Calculated properties

Formula; Space group; Case; Theory; Remark; Result
clean W(110); -; "reaction [C5H7O2]* + MoCp2H2 → H* + [C5H7O2]MoH(C5H5)2* (MoCp2H2 = bis(cyclopentadienyl)dihydridomolybdenum) at a full inhibitor layer of acetylacetone (enol) (bound by Hacac → C5H7O2* + ½ H2; 2.7 per nm²), 1.48 nm² cell, gas at 10 Pa"; transition-state theory on r²SCAN+rVV10; "not checked against measurements; from a constrained structure, not a true saddle; the final products' energy is unknown; with estimated vibrations"; "log₁₀ of the net reaction rate per surface site (s⁻¹) at 150 °C, side reactions ignored -61.7; log₁₀ of the net reaction rate per surface site (s⁻¹) at 250 °C, side reactions ignored -50.1; log₁₀ of the net reaction rate per surface site (s⁻¹) at 350 °C, side reactions ignored -42.2"
cobalt disilicide; Fm-3m; fluorite-type structure, under a constant hydrostatic tension of 2 GPa, in tension along [111], other stresses relaxed, stress and strain counted from the hydrostatic state; r²SCAN; the structure may change to another form before the highest stress; "d(Si–Si) (most elongated Si–Si bond, tensile strain ε = 9.4%) 2.878 angstrom; d(Si–Si) (most elongated Si–Si bond, tensile strain ε = 10%) 2.894 angstrom; d(Si–Si) (most elongated Si–Si bond, tensile strain ε = 12.5%) 2.943 angstrom; d(Si–Si) (most elongated Si–Si bond, tensile strain ε = 15%) 2.988 angstrom; d(Si–Si) (most elongated Si–Si bond, tensile strain ε = 17.5%) 3.030 angstrom; d(Si–Si) (most elongated Si–Si bond, tensile strain ε = 20%) 3.070 angstrom"
polar orthorhombic (Pca21) HfO2 with Al on 6.25% of the cation sites, Ce on 3.12% of the cation sites and compensating vacancies on 1.56% of the O sites; -; stress-free, one quasi-random Hf29Al2CeO63 cell, uniform polarization reversal with the polar and spacer layers swapping roles; r²SCAN; "not checked against measurements; another path to the same state is lower"; ferroelectric switching barrier 54.4 meV per formula unit
fluorosilicate glass (SiOF) with 7% F (modelled as Si36F8O68); -; reaction Si-O + HCl → Si-Cl + H-O of one molecule with one Si-O bond, at one 1.63 Å bond picked for a low transition state, with the attacked Si bonded to 4 O, and the leaving O to 2 Si at an angle of 132° to the bond, with the molecule beside it, before it reacts; r²SCAN+rVV10; the glass is a bond-switching model; "net charge on the attacked Si by Bader partitioning 3.28 e; QTAIM charge of the leaving O atom -1.63 e; net Bader charge on the reacting molecule's Cl -0.35 e; Bader effective charge of the H atom that undergoes transfer 0.36 e"
indium interstitial in amorphous Si3N4; -; Fermi level at mid-gap; PBEsol on r²SCAN geometries; "not checked against measurements; a learned potential made the glass; the guest binds to a flaw of the glass in some cells"; q of the most stable charge state 1 e
polar orthorhombic (Pca21) Hf0.5Zr0.5O2 with Be on 3.12% of the cation sites and compensating vacancies on 1.56% of the O sites; -; (111) film at 0% biaxial strain, one quasi-random Zr16Hf15BeO63 cell, single domain, axis 1 the long one and 3 along the polarization as counted from fluorite; r²SCAN; not checked against measurements; "elastic stiffness C44 85 GPa; elastic stiffness C55 76 GPa; elastic stiffness C66 112 GPa"
amorphous In2O3; -; interstitial H (charge -1); r²SCAN; "not checked against measurements; a learned potential made the glass; without the cell's charged background, about 0.2 eV higher per unit of positive charge; with the core hole its sign may differ; some sites include a lasting rearrangement of the glass; most sites probably have a lower form"; "defect-induced change in the average initial-state 1s binding energy of the same oxygen atoms within 4 Å of the defect (mean across 16 sites) -0.08 eV; initial-state O 1s core-electron binding energy shift (ΔCEBE) from the same atoms in the defect-free host, averaged over O within 4 Å of the defect, minimum of 16 sites sampled -0.20 eV; initial-state chemical shift of the O 1s binding energy (average for neighbouring O atoms up to 4 Å from the defect, relative to their own defect-free values, upper end of the range over 16 sites) 0.02 eV"
aqueous cleavage of the Si-F bond of Si(OSiH3)3-F (a cluster model of fluorinated SiO2) by water (helped by F⁻); -; 3 further explicit waters, etchant at 1 mol/L, associative path; r²SCAN-D4/SMD//B3LYP-D4; this method missed its lab check; "G(reactant complex) − G(separated reactants) at 25 °C 16.9 kJ mol⁻¹; free energy of the Si–O bond-forming transition state TS1 relative to the isolated reactants at 25 °C 46.8 kJ mol⁻¹; G_rel of the 1st intermediate (adduct, T = 25 °C, referenced to separated reactants) 28.2 kJ mol⁻¹; ΔG(TS2, 2 H transfers) vs. separated reactants at 25 °C 33.5 kJ mol⁻¹; free energy of intermediate 2 (an adduct) with respect to the isolated reactants at 25 °C 31.3 kJ mol⁻¹; G(TS3, Si-F breaking) − ΣG(isolated reactants) at 25 °C 48.4 kJ mol⁻¹"
TiN(100) (clean surface); -; "reaction [C4H9O3P]H* + MoO2Cl2 → [C4H9O3P]MoO2Cl* + HCl at a full inhibitor layer of butylphosphonic acid (bound by BuPO3H2 → PC4H10O3* + ½ H2; 5.6 per nm²), less one molecule per cell,, 1.78 nm² cell, gas at 10 Pa"; transition-state theory on optB88-vdW//r²SCAN+rVV10; "not checked against measurements; from a constrained structure, not a true saddle; the adsorbed precursor is ionized, so this holds only at about one per cell; the top may be a constrained point on the way into the layer; with estimated vibrations"; "log₁₀ of the net reaction rate per surface site (s⁻¹) at 250 °C, side reactions ignored -1.3; log₁₀ of the net reaction rate per surface site (s⁻¹) at 400 °C, side reactions ignored -1.4; log₁₀ of the net reaction rate per surface site (s⁻¹) at 550 °C, side reactions ignored -1.4"
AlMe3 adsorbed on hydroxylated β-Ga2O3(010), with 5.8 terminal OH and 5.8 bridging OH per nm²; -; coverage 0.73 per nm², intact; RPBE-D3//r²SCAN+rVV10; "not checked against measurements; counts from the monomer, though the vapour can be largely dimers; at best metastable, as a reacted form is lower in r2SCAN+rVV10"; adsorption energy (negative if bound) -1.29 eV
O-covered Pt(111) (0.25 ML, fcc sites, 2×2); -; "surface Pt atom (bonded to O and 9 Pt; 1.1 Å below the surface's top heavy atom; one of 12 alike)"; RPBE ΔSCF on r²SCAN+rVV10 geometries; -; "platinum 4f7/2 electron binding energy below the Fermi level after calibration against a single experimental peak 71.37 eV; Pt 4f7/2 BE shift from the substrate signal 0.30 eV"
dissociative ionization of gas-phase As(O)H by electron impact to give AsH⁺ + O + 2e⁻; -; -; CCSD(T)//ωB97X-D3(BJ); not checked against measurements; 0 K thermochemical threshold energy 14.20 eV
polar orthorhombic (Pca21) Hf0.5Zr0.5O2 with Zn on 3.12% of the cation sites and compensating vacancies on 1.56% of the O sites; -; (001) film at +2% biaxial strain, one quasi-random Zr16Hf15ZnO63 cell; r²SCAN+rVV10; -; "average Bader charge per Zn atom 1.36 e; average Bader charge per Hf atom 2.73 e; average Bader charge per Zr atom 2.69 e; average Bader charge per O atom -1.36 e"
tetragonal (P42/nmc) Hf0.5Zr0.5O2 with Y on 12.5% of the cation sites and Nb on 12.5% of the cation sites; -; stress-free, one quasi-random Hf12Zr12Y4Nb4O64 cell; r²SCAN+rVV10; this method missed its lab check; energy difference from the polar Pca2_1 phase, E − E(Pca2_1) -7.6 meV per formula unit
the gas-phase dissociative electron attachment e⁻ + NiMe → Ni⁻ + CH3; -; -; r²SCAN-D4//ωB97X-D3(BJ); "not checked against measurements; the double hybrid and the other functionals disagree"; 0 K thermochemical threshold energy 1.43 eV
gaseous TeHPh⁻; -; doublet, anion of: hydrido(phenyl)tellurium; ωB97X-D3(BJ); the ion is at best metastable; zero-point energy correction 2.579 eV
5-layer stack of BN in Ab Ca Bc Ca Ac stacking; -; sites lettered from the bottom, anions in capitals; LDA; "not checked against measurements; the LDA lacks long-range dispersion"; interlayer binding energy per unit area per interface 10.21 meV Å⁻²
interfacial Nb in the Cu(111)/Si3N4(0001) coincidence interface (beta polymorph of Si3N4); -; one solute atom per 0.50 nm², matched at 9:1 surface cells, rotated by 0°, Si3N4 strained by -0.3% and -0.3%; RPBE; "the same calculation in r2SCAN missed its lab check; an idealized interface, with no sites tried inside the Si3N4; the conductor would break within itself first; the fracture surfaces are metastable"; ΔW_sep per solute atom (Rice-Wang), solute on the Cu fracture surface, negative for embrittlement 0.82 eV
two-atom system of uncharged Ru and In in free space; -; lowest electronic state found, classical scattering by the repulsive part of the potential, by centre-of-mass energy; scalar-relativistic r²SCAN; not checked against measurements; "transport cross section at 100 eV 5.20 Å²; transport cross section at 300 eV 3.32 Å²; transport cross section at 1000 eV 1.87 Å²; transport cross section at 3000 eV 1.03 Å²"
an extra Rh atom in amorphous Ta2N; -; relaxed from the largest voids, mean over sites; RPBE on r²SCAN geometries; "the same calculation in r2SCAN missed its lab check; a learned potential made the glass; other atoms move most in some hops; single hops understate the barrier to diffusion"; "lowest single-hop migration barrier 1.55 eV; solution energy at the saddle point of the lowest-barrier hop, relative to bulk Rh 0.86 eV"
gas-phase dissociative ionization e⁻ + Sb(SiMe3)2 → Sb(SiMe3)⁺ (rearranged) + SiMe3 + 2 e⁻; -; -; PBE0-D3(BJ)//ωB97X-D3(BJ); not checked against measurements; 0 K thermochemical threshold energy 10.08 eV
bare NiSi (010) substrate (Pnma axes, b < a, c); -; "surface Si atom (bonded to 4 Ni and Si, and to Si of the adsorbate; 0.1 Å above the adsorbate-free surface's top heavy atom) beside intact adsorbed SiH2Cl2, coverage 0.89 per nm²"; r²SCAN on r²SCAN+rVV10 geometries; "the thin slab distorts; the surface is metastable, as it has a lower form; at best metastable, as a reacted form is lower"; "net Bader charge of the silicon atom in the ground state 0.37 e; Bader charge on Si in the core-hole state, including the charge of the hole -0.71 e"
the reaction 3/2 RuSi(s) + Ru(dmbd)(CO)3(g) → 3/2 SiO2(s) + 5/2 Ru(s) + 13/2 C(s) + 5/2 CH4(g); -; dmbd: 2,3-dimethylbutadiene; rev-vdW-DF2; this method missed its lab check, putting depositions too far uphill; "electronic reaction energy ΔE_r -8.80 eV; Gibbs free energy of reaction at 200 °C and 1 bar partial pressure of each gas -8.98 eV; Gibbs free energy of reaction at 300 °C and 1 bar partial pressure of each gas -9.01 eV; Gibbs free energy of reaction at 400 °C and 1 bar partial pressure of each gas -9.02 eV"
HCO on the (111) surface of rhodium precovered with 9.9 CO species per nm²; -; 1.01 nm² cell; RPBE//rev-vdW-DF2; "the same calculation in rev-vdW-DF2 missed its lab check on clean surfaces; an adsorbed state may be short-lived"; ΔE_ads relative to the clean surface (positive = weaker adsorption) 0.79 eV